Formula  Space group  Case  Functional  Heat-carrier mean free path (median) [nm]  Thermal-conductivity-weighted median phonon group velocity [km s⁻¹]  Median relaxation time of heat-carrying phonons [ps]
orthorhombic holmium manganite  -  at 300 K  r2SCAN+U  31  2.8  11
SnCdCu2Te3S  Cm, #8  at 300 K  r2SCAN+rVV10  92  1.8  49